First-principles data

Q: What does PW91 give for RuMo2IrSi8 (Cmmm)?
A: The density of states N(E) averaged over approximately EF ± 0.4 eV is 0.410 states/eV per atom.

Q: What does DFT (LDA) give for a neutral Si vacancy (site 2 of 6) in Ti2TaNbSi8 (Cm) (24-atom cell)?
A: The density of states N(E) averaged over approximately EF ± 0.4 eV is 0.306 states/eV per atom.

Q: What does DFT (PBE) give for ordered Zr₀.₄Ti₀.₆N (R3̄m)?
A: The density of states N(E) averaged over approximately EF ± 0.4 eV is 0.392 states/eV per atom.

Task: estimate the DFT (PBE) result for GaInAl₂O₆ (R3) (remark: doubtful: it includes the strain energy of another functional's geometry).
Answer: excess enthalpy over a mechanical mixture of R3 In₃GaO₆ and R3 Al₃GaO₆ 34.45 meV per atom